| crystal | symmetry | system | experiment | functional | remark | conduction-band effective mass [m_e] |
|---|---|---|---|---|---|---|
| Ge2SeSn2Te3 | Pm | +1.6% uniaxial deformation along [010] | - | rev-vdW-DF2 | doubtful: the gap is so narrow that the bands may be inverted | 0.19 |
| AuInMg2S4 | I-42m | ε_biax = +3% in the (001) plane, all other strains zero | - | HSE06 | - | 0.20 |
| Au2GeSe3 | Cmc2_1 | biaxially strained by -0.75% in the (100) plane | - | rev-vdW-DF2 | - | 0.29 |
| Cs4PRb2Sb | P-6m2 | - | - | HSE06 | - | 0.19 |
| Sr2NiSO6 | I4/m | - | - | r2SCAN | doubtful | 1.06 |
| Al2O5Si | Pnnm | - | - | r2SCAN | doubtful: the differences between the cells may be largely numerical noise or rounding | 0.46 |
| Ca2HgO3 | P-3m1 | - | - | HSE06 | - | 0.40 |
| Rb2SI4 | I4/mmm | on the lattice of Rb2SBr4 | - | TASK | - | 0.44 |
| C14H4S12 | P-1 | biaxially strained by -2% in the (001) plane | - | LDA | - | 2.49 |
| MgMo5S8 | F-43m | - | - | r2SCAN+SOC | doubtful: the gap is so narrow that the bands may be inverted | 0.45 |
| GeIn2O5Zn | P3m1 | - | - | HSE06 | - | 0.25 |
| Ga5In2P7 | R3m | - | - | r2SCAN | - | 0.19 |
| GaIn3Te4 | - | nanosheet, uniaxial strain εxx = +1.5%, x ∥ shortest lattice vector | - | r2SCAN | - | 0.20 |
| Bi2O3 | P-42_1c | ε_biax = +1% in the (001) plane, all other strains zero | - | PBEsol | - | 0.31 |
| Y6WS12 | R-3 | -2.4% biaxial strain in the (0001) plane, other dimensions held | - | HSE06 | - | 0.70 |
| Br4Ge | I-42m | at 3 GPa | - | r2SCAN+D3(BJ) | - | 0.81 |
| half-Heusler NiSbY | - | biaxially strained by +1.6% in the (001) plane | - | r2SCAN | doubtful: the gap is so narrow that the bands may be inverted | 0.79 |
| MgSSeSn | - | nanosheet, biaxial in-plane strain ε = +0.75% | - | WC | - | 0.21 |
| TiS3 | P21/m | - | - | HSE06+D3 | - | 0.73 |
| HfPt4Sb4Ti2 | Aem2 | - | - | OFR2 | - | 0.99 |
| paraelectric LiNbO3 | - | - | - | r2SCAN+SOC | doubtful | 0.62 |
| C16H6S6 | C2/c | at 1 GPa | - | r2SCAN+D4 | - | 2.58 |
| BaO3Ti | Amm2 | [010], [100] shear strain component = +1.5% | BaO3Ti (P4mm): electron mass = 6.5 m_e (n-type) | PBEsol | - | 0.70 |
| CdGeO5Sn | C2/c | - | - | r2SCAN | - | 0.26 |